Simulation summary

Task: estimate the r2SCAN result for MAX-phase AlNTi₂.
Answer: length of lattice vector a 2.976 Å and length of lattice vector c 13.622 Å
In the lab, it shows a = 2.991, c = 13.619 Å (H phase).

Task: estimate the HSEsol result for greenockite (CdS) (remark: the highest polar mode's).
Answer: TO phonon frequency at Γ 242 cm^-1
When CdS (P63mc) is measured, the zone-centre TO phonon is 235 cm⁻¹ (wurtzite, E1, bulk, Raman spectroscopy).